DFT results

At the ωB97M-V/SMD//B3LYP-D4 level, the second transition state in the aqueous cleavage of the Nb-N bond of NbO(OH)2-NHNbO(OH)2 (a cluster model of the oxidised surface of a nitride of Nb) by F⁻ (3 further explicit waters, etchant at 1 mol/L, a path on which the metal first binds the new group; at this point: Nb-N breaks) (remark: the vibrations don't confirm a saddle) shows an IAO partial charge of the central Nb of 1.87 e and a partial charge on the leaving nitrogen from intrinsic atomic orbital analysis of -0.92 e.

At the ωB97M-V/SMD//B3LYP-D4 level, the fourth transition state in the aqueous cleavage of the Nb-O bond of NbO(OH)2-ONbO(OH)2 (a cluster model of Nb2O5) by HF2⁻ (3 further explicit waters, etchant at 1 mol/L, a path on which the metal first binds the new group; at this point: Nb-O breaks) shows an IAO partial charge of the central Nb of 1.90 e and a partial charge on the leaving oxygen from intrinsic atomic orbital analysis of -0.83 e.